Computed values

| compound | space group | system | theory | result |
|---|---|---|---|---|
| CeOs2Si2 | I4/mmm | - | BEEF-vdW | volume 17 Å³ per atom |
| Ti2TaNbC3 (11-20) surface | R3m | 6.2 Å thick | BLYP | work function 3.0 eV |